DFT results

| Formula | Space group | Method | Result |
|---|---|---|---|
| AgAu7 | Fm-3m | r2SCAN | volume per atom 17.6 A^3/atom |
| Y3SbTe2 | Immm | r2SCAN+rVV10 | magnetic moment per atom 0.00 μ_B/atom |
| Co$_9$Ge$_4$B$_2$ | I-42m | r2SCAN | G-modulus 94 GPa; elastic modulus (E) 245 GPa |
| AgHg2AlSe4 | I-42m | AMSET (on HSE06's bands) | μ$_n$ (photodiode) 328.7 cm²/(V s); μ$_p$ in the photodiode 9.7 cm²/(V s) |
| MoIr$_2$ | Pnma | r2SCAN, from the optical spectrum | intraband plasma frequency 3.91 eV |
| ordered SrSe$_{0.5}$S$_{0.5}$ | R-3m | r2SCAN | magnetic moment per atom 0.00 μ_B/atom |
| Sm$_4$RhIn | F-43m | isotropic Eliashberg theory in PBEsol | T$_c$ (isotropic Migdal–Eliashberg) 0.4 K |
| (121)-oriented K$_2$P$_2$S$_6$ surface | Immm | r2SCAN+rVV10 | E$_{surf}$ 0.20 J/m2 |